First-principles data

BaPt4Ag (F-43m, No. 216) by PBEsol+SOC -> near-Fermi-level density of states (DOS, window half-width ≈ 0.2 eV) 0.444 states/eV per atom
C14H4Cl6N4 (P-1, No. 2) by HSE06+D3(BJ) (remark: doubtful) -> m_e* 4.56 m0